Simulation summary

We ran RPBE on rescaled rev-vdW-DF2 geometries on Si substituting for one Co atom 1.9 Å beneath the (0001) surface of ferromagnetic Co (remark: the same calculation in rev-vdW-DF2 missed its lab check on pure metals) and found that its substitution energy (Si taken from solid Si, Co returned to ferromagnetic solid Co) is -0.70 eV and its segregation energy (from the like site 4.0 Å deep, negative if this site is favored) is 0.15 eV. When P in place of one Al atom in the top plane of the Al/Ru-terminated RuAl(110) surface is calculated with r²SCAN+rVV10 on rescaled rev-vdW-DF2 geometries (remark: the same calculation in rev-vdW-DF2 missed its lab check on pure metals; the slab may have a lower magnetic state), the substitution energy (P taken from gaseous PH3 minus 3/2 H2, Al returned to solid Al) is -0.96 eV and the segregation energy (from the like site 4.2 Å deep, negative if this site is favored) is -0.65 eV. When Pt in place of one Rh atom 0.2 Å below the Al/Rh-terminated RhAl(110) surface is calculated with rev-vdW-DF2 (remark: this method missed its lab check on pure metals), the substitution energy (Pt taken from solid Pt, Rh returned to solid Rh) is -0.46 eV and the segregation energy (from the like site 4.3 Å deep, negative if this site is favored) is -0.74 eV. When the δ-Ni2Si(100) slab in which one Si atom 3.1 Å below the Ni-terminated surface is replaced by Ge (indices refer to a cell with b < a < c) is calculated with BEEF-vdW on rescaled rev-vdW-DF2 geometries (remark: the same calculation in rev-vdW-DF2 missed its lab check on pure metals; the clean slab may be magnetic), the substitution energy (Ge taken from solid Ge, Si returned to solid Si) is 0.79 eV. When La-for-Ta substitution in amorphous Ru50Ta50 (averaged over sites) is calculated with r²SCAN (remark: not checked against measurements; a learned potential made the glass; only 2 sites gave a value), the substitution energy (against bulk La and bulk Ta) is 2.07 eV. We ran BEEF-vdW on rescaled rev-vdW-DF2 geometries on Mo substituting for one Ni atom at a depth of 3.8 Å in Si-terminated NiSi2(111) (remark: the same calculation in rev-vdW-DF2 missed its lab check on pure metals) and found that its substitution energy (Mo taken from solid Mo, Ni returned to ferromagnetic solid Ni) is 1.78 eV. When C substituting for one W atom in the first layer of the W(110) surface (C displaced from the lattice site after relaxation) is calculated with rev-vdW-DF2 (remark: this method missed its lab check on pure metals), the substitution energy (C taken from gaseous CH4 minus 2 H2, W returned to solid W) is 2.51 eV and the segregation energy (from the like site 4.4 Å deep, negative if this site is favored) is -1.63 eV. We ran BEEF-vdW on rescaled rev-vdW-DF2 geometries on Ta substituting for one Rh atom in the first layer of the Rh(110) surface (remark: the same calculation in rev-vdW-DF2 missed its lab check on pure metals) and found that its substitution energy (Ta taken from solid Ta, Rh returned to solid Rh) is -1.50 eV and its segregation energy (from the like site 5.2 Å deep, negative if this site is favored) is 0.63 eV. When P in place of one N atom 2.1 Å below the TiN(100) surface is calculated with BEEF-vdW on rescaled rev-vdW-DF2 geometries (remark: the same calculation in rev-vdW-DF2 missed its lab check on pure metals), the substitution energy (P taken from gaseous PH3 minus 3/2 H2, N returned to gaseous NH3 minus 3/2 H2) is 3.11 eV and the segregation energy (from the like site 4.3 Å deep, negative if this site is favored) is -0.04 eV. When Zn substituting for one Al atom at a depth of 4.0 Å in Al-terminated Al3Ta(110) is calculated with RPBE on rescaled rev-vdW-DF2 geometries (remark: the same calculation in rev-vdW-DF2 missed its lab check on pure metals), the substitution energy (Zn taken from solid Zn, Al returned to solid Al) is 0.35 eV. We ran RPBE on rescaled rev-vdW-DF2 geometries on Mo/Si-terminated tetragonal MoSi2(110) with one Si atom 4.5 Å below the surface replaced by Zn (remark: the same calculation in rev-vdW-DF2 missed its lab check on pure metals) and found that its substitution energy (Zn taken from solid Zn, Si returned to solid Si) is 1.22 eV. We ran BEEF-vdW on rescaled rev-vdW-DF2 geometries on substitutional Cl at a site 4.6 Å below the Pt(111) surface (remark: the same calculation in rev-vdW-DF2 missed its lab check on pure metals) and found that its substitution energy (Cl taken from gaseous HCl minus ½ H2, Pt returned to solid Pt) is 3.38 eV. When F in place of one Cu atom 4.1 Å below the Cu(111) surface is calculated with RPBE on rescaled rev-vdW-DF2 geometries (remark: the same calculation in rev-vdW-DF2 missed its lab check on pure metals), the substitution energy (F taken from gaseous HF minus ½ H2, Cu returned to solid Cu) is 2.05 eV. When Cu substituting for one Mo atom at a depth of 4.1 Å in Si-terminated Mo3Si(110) is calculated with RPBE on rescaled rev-vdW-DF2 geometries (remark: the same calculation in rev-vdW-DF2 missed its lab check on pure metals), the substitution energy (Cu taken from solid Cu, Mo returned to solid Mo) is 1.70 eV. We ran BEEF-vdW on rescaled rev-vdW-DF2 geometries on Zn in place of one Al atom in the top plane of the Al-terminated γ-TiAl(110) surface (indices of the four-atom cell) (remark: the same calculation in rev-vdW-DF2 missed its lab check on pure metals) and found that its substitution energy (Zn taken from solid Zn, Al returned to solid Al) is 0.15 eV and its segregation energy (from the like site 5.5 Å deep, negative if this site is favored) is -0.32 eV. When Hf substituting for one Ir atom at a depth of 0.8 Å in Si-terminated IrSi(011) (indices refer to a cell with b < a < c) is calculated with BEEF-vdW on rescaled rev-vdW-DF2 geometries (remark: the same calculation in rev-vdW-DF2 missed its lab check on pure metals), the substitution energy (Hf taken from solid Hf, Ir returned to solid Ir) is 0.43 eV. We ran rev-vdW-DF2 on substitutional Ge at a site 2.1 Å below the Mo(110) surface (remark: this method missed its lab check on pure metals; run without spin, though it may be magnetic) and found that its substitution energy (Ge taken from solid Ge, Mo returned to solid Mo) is 0.23 eV and its segregation energy (from the like site 4.4 Å deep, negative if this site is favored) is 0.17 eV. We ran rev-vdW-DF2 on P in place of one Ir atom in the top plane of the Ir(100) surface (P relaxes off the site) (remark: this method missed its lab check on pure metals; the real surface reconstructs, unlike this one) and found that its substitution energy (P taken from gaseous PH3 minus 3/2 H2, Ir returned to solid Ir) is -1.97 eV and its segregation energy (from the like site 3.8 Å deep, negative if this site is favored) is -3.10 eV. We ran RPBE on rescaled rev-vdW-DF2 geometries on substitutional I at a site 2.1 Å below the Ru(0001) surface (remark: the same calculation in rev-vdW-DF2 missed its lab check on pure metals) and found that its substitution energy (I taken from gaseous HI minus ½ H2, Ru returned to solid Ru) is 4.25 eV and its segregation energy (from the like site 4.2 Å deep, negative if this site is favored) is 0.07 eV. We ran BEEF-vdW on rescaled rev-vdW-DF2 geometries on substitutional Zn at a top-layer Al site of the Al/Sc-terminated Al3Sc(111) surface (remark: the same calculation in rev-vdW-DF2 missed its lab check on pure metals) and found that its substitution energy (Zn taken from solid Zn, Al returned to solid Al) is 0.25 eV and its segregation energy (from the like site 4.9 Å deep, negative if this site is favored) is 0.08 eV. We ran BEEF-vdW on rescaled rev-vdW-DF2 geometries on a single Ge-for-Ti substitution 1.8 Å under the terminating Si plane of C54 TiSi2(111) (off-site relaxation of Ge, indices for a cell with a < b < c) (remark: the same calculation in rev-vdW-DF2 missed its lab check on pure metals; the clean surface is partly reconstructed) and found that its substitution energy (Ge taken from solid Ge, Ti returned to solid Ti) is 3.00 eV and its segregation energy (from the like site 4.7 Å deep, negative if this site is favored) is -1.39 eV. We ran rev-vdW-DF2 on S in place of one Al atom 1.1 Å below the Al-terminated Al3Ti(110) surface (remark: this method missed its lab check on pure metals) and found that its substitution energy (S taken from gaseous H2S minus H2, Al returned to solid Al) is -0.53 eV and its segregation energy (from the like site 4.0 Å deep, negative if this site is favored) is 0.13 eV. We ran RPBE on rescaled rev-vdW-DF2 geometries on the CoSi(100) slab with one Cl atom substituted at the Co site 3.0 Å below its Co/Si-terminated surface (Cl displaced from the lattice site after relaxation) (remark: the same calculation in rev-vdW-DF2 missed its lab check on pure metals; the clean slab may be magnetic) and found that its substitution energy (Cl taken from gaseous HCl minus ½ H2, Co returned to ferromagnetic solid Co) is 5.79 eV. We ran BEEF-vdW on rescaled rev-vdW-DF2 geometries on substitutional W at the Ir site 4.4 Å below the Al/Ir-terminated IrAl(110) surface (remark: the same calculation in rev-vdW-DF2 missed its lab check on pure metals) and found that its substitution energy (W taken from solid W, Ir returned to solid Ir) is 2.96 eV.